Calculated properties

We ran DFT-PBEsol on Au₃RuF₇ (Imm2) and found that its density ρ is 7.755 g/cm3, its mean nearest-neighbour distance is 2.016 angstrom, its unit-cell edge length a is 7.030 angstrom, its unit-cell edge length b is 8.014 angstrom, its lattice parameter c is 6.271 angstrom and its average first-shell bond length around the Au site is 2.645 angstrom.
When Mg₃SSe₂ (P3m1) is calculated with DFT (r2SCAN), the density ρ is 2.918 g/cm3, the mean nearest-neighbour distance is 2.510 angstrom, the unit-cell edge length a is 4.150 angstrom, the lattice parameter c is 20.06 angstrom and the average Mg-site bond length (4 nearest neighbors) is 2.531 angstrom.
When MoPt2S6 (C2/m) is calculated with r2SCAN+rVV10, the density ρ is 6.567 g/cm3, the mean nearest-neighbour distance is 2.399 angstrom, the unit-cell edge length a is 18.51 angstrom, the unit-cell edge length b is 3.482 angstrom, the lattice parameter c is 5.324 angstrom and the β angle of the conventional unit cell is 90.11 °.
When Sc₆SiC (P2/m) is calculated with DFT (r2SCAN), the density ρ is 2.899 g/cm3, the mean nearest-neighbour distance is 2.571 angstrom, the unit-cell edge length a is 6.541 angstrom, the unit-cell edge length b is 3.263 angstrom, the lattice parameter c is 8.401 angstrom and the β angle of the conventional unit cell is 98.24 °.
When AgInSn (F4̄3m) is calculated with DFT (r2SCAN), the density ρ is 7.309 g/cm3, the mean nearest-neighbour distance is 2.931 angstrom, the unit-cell edge length a is 6.770 angstrom and the average In-site bond length (8 nearest neighbors) is 2.931 angstrom.
When TaRh₂ (Immm) is calculated with DFT (r2SCAN), the density ρ is 14.20 g/cm3, the mean nearest-neighbour distance is 2.717 angstrom, the unit-cell edge length a is 2.863 angstrom, the unit-cell edge length b is 3.680 angstrom, the lattice parameter c is 8.585 angstrom and the average Rh-site bond length (12 nearest neighbors) is 2.781 angstrom.
We ran DFT-PBEsol on LuLiSSe (C2/m) and found that its density ρ is 5.486 g/cm3, its mean nearest-neighbour distance is 2.545 angstrom, its unit-cell edge length a is 14.78 angstrom, its unit-cell edge length b is 3.861 angstrom, its lattice parameter c is 6.783 angstrom and its β angle of the conventional unit cell is 113.6 °.
We ran DFT (r2SCAN) on Na₂MnF₆ (P3̄1m) (AFM, alternating (112̄0) planes) and found that its density ρ is 3.238 g/cm3 and its mean nearest-neighbour distance is 1.917 angstrom.
We ran DFT (r2SCAN) on KS8 (C2/m) (at 1.5 GPa) and found that its density ρ is 2.219 g/cm3, its mean nearest-neighbour distance is 2.037 angstrom and its average K-site bond length (7 nearest neighbors) is 3.162 angstrom.
When Pd4In3Sn2 (C2/m) is calculated with DFT-PBEsol, the density ρ is 9.519 g/cm3, the mean nearest-neighbour distance is 2.692 angstrom, the unit-cell edge length a is 9.268 angstrom, the unit-cell edge length b is 4.230 angstrom, the lattice parameter c is 9.142 angstrom and the β angle of the conventional unit cell is 101.2 °.
We ran DFT (r2SCAN) on K₂CrSe₂ (Ibam) (remark: not the ground state) and found that its density ρ is 3.156 g/cm3, its mean nearest-neighbour distance is 2.845 angstrom, its unit-cell edge length a is 6.844 angstrom, its unit-cell edge length b is 13.58 angstrom, its lattice parameter c is 6.527 angstrom and its average Cr-site bond length (4 nearest neighbors) is 2.532 angstrom.
We ran r2SCAN+D3(BJ) on Cu2Sb2O2SSe (P4mm) and found that its density ρ is 6.904 g/cm3, its mean nearest-neighbour distance is 2.307 angstrom, its unit-cell edge length a is 3.763 angstrom, its lattice parameter c is 8.724 angstrom and its average Sb-site bond length (4 nearest neighbors) is 2.243 angstrom.
When Ge₂ZnO₃ (P2₁/m) is calculated with r2SCAN+rVV10, the density ρ is 5.056 g/cm3, the mean nearest-neighbour distance is 1.954 angstrom, the unit-cell edge length a is 5.427 angstrom, the unit-cell edge length b is 4.011 angstrom, the lattice parameter c is 7.839 angstrom and the β angle of the conventional unit cell is 95.26 °.
We ran DFT (r2SCAN) on Nb₂Ti₂BiSb (I4mm) and found that its density ρ is 8.190 g/cm3, its mean nearest-neighbour distance is 2.838 angstrom, its unit-cell edge length a is 4.290 angstrom, its lattice parameter c is 13.49 angstrom and its average Nb-site bond length (5 nearest neighbors) is 2.837 angstrom.
We ran DFT (r2SCAN) on PdSi2 (Fm-3m) and found that its density ρ is 5.625 g/cm3, its mean nearest-neighbour distance is 2.498 angstrom, its unit-cell edge length a is 5.769 angstrom and its shortest interatomic distance involving Pd is 2.498 angstrom.
In the lab, Mg2SnO4 (Fd-3m) shows a density of 4.74 g/cm³. When Mg₂SnO₄ (C2/m) is calculated with DFT (r2SCAN), the density ρ is 4.805 g/cm3, the mean nearest-neighbour distance is 1.971 angstrom, the unit-cell edge length a is 10.81 angstrom, the unit-cell edge length b is 3.169 angstrom, the lattice parameter c is 5.133 angstrom and the β angle of the conventional unit cell is 114.6 °.
We ran DFT (r2SCAN) on ZnIrCl₆ (R3̄) and found that its density ρ is 4.652 g/cm3, its mean nearest-neighbour distance is 2.351 angstrom, its unit-cell edge length a is 5.998 angstrom, its lattice parameter c is 16.16 angstrom and its average Cl-site bond length (2 nearest neighbors) is 2.401 angstrom.
We ran DFT (r2SCAN) on RbKSnCl6 (I-4) and found that its density ρ is 2.925 g/cm3, its mean nearest-neighbour distance is 2.658 angstrom, its unit-cell edge length a is 7.099 angstrom, its lattice parameter c is 10.28 angstrom and its average Sn-site bond length (6 nearest neighbors) is 2.448 angstrom.
When CrHfCN (Fdd2) is calculated with DFT (r2SCAN), the density ρ is 9.843 g/cm3 and the mean nearest-neighbour distance is 2.150 angstrom.
When Ni₂Co₃Cu₃Al₂ (Pm) is calculated with DFT (r2SCAN), the density ρ is 7.637 g/cm3, the mean nearest-neighbour distance is 2.457 angstrom, the unit-cell edge length a is 4.584 angstrom, the unit-cell edge length b is 2.539 angstrom, the lattice parameter c is 10.26 angstrom and the β angle of the conventional unit cell is 101.2 °.
We ran DFT-PBEsol on Cd₂SeTe (R3m) and found that its density ρ is 5.750 g/cm3, its mean nearest-neighbour distance is 2.696 angstrom, its unit-cell edge length a is 4.452 angstrom, its lattice parameter c is 43.55 angstrom and its average Cd-site bond length (4 nearest neighbors) is 2.727 angstrom.
When MnGe2 (P4/mmm) (spins alternating (110) planes) is calculated with DFT-PBEsol, the density ρ is 7.685 g/cm3 and the mean nearest-neighbour distance is 2.469 angstrom.
We ran DFT (r2SCAN) on SrPtGa6 (P4/mmm) and found that its density ρ is 7.505 g/cm3, its mean nearest-neighbour distance is 2.649 angstrom, its unit-cell edge length a is 4.377 angstrom, its lattice parameter c is 8.095 angstrom and its average first-shell bond length around the Ga site is 2.783 angstrom.
In experiments on Cu2ZnGeTe4 (stannite, I-42m), the density is 6.067 g/cm³ (300 K, X-ray). When Cu₂ZnGeTe₄ (Aem2) is calculated with DFT (r2SCAN), the density ρ is 5.914 g/cm3, the mean nearest-neighbour distance is 2.578 angstrom, the unit-cell edge length a is 8.521 angstrom, the unit-cell edge length b is 8.518 angstrom and the lattice parameter c is 12.00 angstrom.